Relaxed structures from a DFT study of the reaction Al(CH3)2Cl* → Al(CH3)Cl* + CH3* on Al/Ni-terminated NiAl(110) precovered with 7.5 CH3 per nm²

They can include metastable forms and reference structures, such as a clean host or a free molecule. Learned potentials proposed many of the starting structures, and made any amorphous part.

A slab (Al32C7H21Ni32), relaxed in rev-vdW-DF2 with the first 32 atoms held:
92
Lattice="9.9787 0 0 -3.3262 9.408 0 0 0 25" pbc="T T F"
Ni 0 0 6
Al 2.495 0 6
Ni 4.989 0 6
Al 7.484 0 6
Al -0.832 2.352 6
Ni 1.663 2.352 6
Al 4.158 2.352 6
Ni 6.652 2.352 6
Ni -1.663 4.704 6
Al 0.832 4.704 6
Ni 3.326 4.704 6
Al 5.821 4.704 6
Al -2.495 7.056 6
Ni 0 7.056 6
Al 2.495 7.056 6
Ni 4.989 7.056 6
Al 0.832 1.176 8.037
Ni 3.326 1.176 8.037
Al 5.821 1.176 8.037
Ni 8.316 1.176 8.037
Ni 0 3.528 8.037
Al 2.495 3.528 8.037
Ni 4.989 3.528 8.037
Al 7.484 3.528 8.037
Al -0.832 5.88 8.037
Ni 1.663 5.88 8.037
Al 4.158 5.88 8.037
Ni 6.653 5.88 8.037
Ni -1.663 8.232 8.037
Al 0.832 8.232 8.037
Ni 3.326 8.232 8.037
Al 5.821 8.232 8.037
Ni 4.989 0.033 10.027
Al 7.478 0.001 10.008
Al 4.137 2.366 10.048
Al 0.844 4.696 9.969
Ni 3.346 4.737 10.016
Al 5.806 4.711 10.005
Ni 0.006 7.046 9.981
Al -2.479 7.074 10.021
Al 2.511 7.073 10.009
Ni 1.637 2.26 10.11
Al 9.132 2.308 10.137
Ni 6.641 2.405 10.133
Ni 8.311 4.673 10.083
Al -0.851 9.397 10.081
Ni 4.998 7.089 10.158
Ni 6.636 9.366 10.323
Ni 6.679 5.856 11.825
Ni 0.09 3.676 11.897
Ni 1.658 5.89 11.865
Ni 8.177 1.006 11.994
Al 2.485 3.543 11.997
Ni 5 3.594 11.964
Ni -1.634 8.164 12.008
Al 0.82 8.212 12.023
Ni 3.255 8.215 11.955
Ni 3.356 1.171 12.057
Al 5.747 1.216 12.08
Al -0.787 5.931 12.099
Al 4.087 5.866 12.197
Al 7.557 3.538 12.303
Al 0.79 1.219 12.375
Al 5.84 8.119 12.412
C 6.937 0.532 13.7
H 5.001 3.636 13.915
C 4.458 4.616 13.872
C -0.928 7.344 13.86
H 7.963 0.812 14.018
C 3.761 0.9 14.036
H 3.435 8.911 14.064
H 6.275 1.182 14.301
C 7.719 3.831 14.316
H -1.183 6.37 14.323
H 0.063 7.595 14.274
H -1.66 8.055 14.274
H 4.436 0.096 14.372
C 0.573 1.585 14.369
H 3.491 4.463 14.377
C 5.775 7.737 14.419
H 2.781 0.675 14.464
H 4.121 1.831 14.5
H 5.074 5.276 14.496
H -1.206 3.895 14.627
H 7.226 4.772 14.609
H -0.451 1.861 14.65
H 1.23 2.414 14.677
H 6.455 6.918 14.694
H 4.767 7.458 14.761
H 7.245 3.025 14.898
H 0.855 0.702 14.964
H 6.083 8.626 14.991
